Computed values

YIr3AlB [P63/mmc] by DFT-r2SCAN (remark: doubtful: the cell and its end members may not have kept one structure) => ΔE_mix vs. P6/mmm YIr₃B₂ and P6/mmm YIr₃Al₂ 187.8 meV per atom